First-principles data

With r²SCAN, we obtain for CsInP2O7 (P21/c) a distance to the convex hull of 0.0 meV atom⁻¹, a cohesion energy of 5.09 eV per atom and a D$_{calc}$ of 4.14 g cm⁻³.
With r²SCAN+rVV10, we obtain for C$_{8}$H$_{10}$BrNO (P-1, triclinic) a CBM effective mass of 2.80 m_0.
With r²SCAN, we obtain for PaRa$_{3}$O$_{6}$ (R-3, rhombohedral) a net spin moment with SOC of 0.82 μB per formula unit.
With r²SCAN+rVV10, we obtain for Al3Cl12Tb (P3112, No. 151) a ratio of bulk to shear moduli (K/G) of 2.79, a longitudinal sound velocity of 2.31 km/s, a S-wave velocity V$_{S}$ of 1.14 km/s, a Debye sound velocity v$_{D}$ of 1.28 km/s, a characteristic Debye temperature Θ of 123 K and a minimum lattice thermal conductivity κ$_{min}$ of 0.27 W/(m·K).